Simulation summary

A 2D sheet of PoBiBr (space group P3m1) (thickness 1 layer) was studied in r2SCAN+D3(BJ), where its formation energy per atom equals -0.5 eV per atom.
ordered W0.8Mo0.2Si2 (space group C2/m) was studied in DFT (PBEsol), where its formation energy per atom equals -0.5 eV per atom.
Ca2Ta2Ni11Pd (space group I4/mmm) was studied in DFT (PBEsol), where its formation energy per atom equals -0.1 eV per atom.
PdAu6In2 (space group C2/m) was studied in HSE06 hybrid DFT (remark: doubtful: it includes the strain energy of another functional's geometry), where its formation energy per atom equals -0.2 eV per atom.
Mo4ReS8Se2 (space group Cm) was studied in optB86b-vdW (remark: doubtful: it includes the strain energy of another functional's geometry), where its formation energy per atom equals -0.9 eV per atom.
Within r2SCAN meta-GGA, Mo4Cr (space group I4/m) is found to have a formation energy per atom of 0.1 eV per atom.
Li2HgSiSe4 (space group I-42m) was studied in optB86b-vdW (remark: doubtful: it includes the strain energy of another functional's geometry), where its formation energy per atom equals -0.7 eV per atom.
Within rev-vdW-DF2, YIrGe (space group Pnma) (remark: doubtful: it includes the strain energy of another functional's geometry) is found to have a formation energy per atom of -0.9 eV per atom.
Y2SbTe (space group P4/mmm) was studied in r2SCAN+SOC (remark: doubtful: it includes the strain energy of another functional's geometry), where its formation energy per atom equals -1.5 eV per atom.
Within r2SCAN meta-GGA, phosphorus pentabromide (PBr5) (space group Pbcm) (remark: doubtful: it includes the strain energy of another functional's geometry) is found to have a formation energy per atom of -0.5 eV per atom. Measurements on it find a formation enthalpy of -276 kJ/mol (298 K, relative to white phosphorus).
Within DFT (PBEsol), NaCu2CaYS4 (space group P-42m) is found to have a formation energy per atom of -1.0 eV per atom.
SrPt2In2 (space group C2/m) was studied in r2SCAN meta-GGA, where its formation energy per atom equals -0.8 eV per atom.